SnPbO2 (No. 119)
functional: DFT-HSE06
calculated minimum direct band gap: 1.186 eV

platinum(II) sulfide (101) (No. 131), 15.3 Å film
functional: DFT-PBE
valence band maximum below the vacuum level: 5.45 eV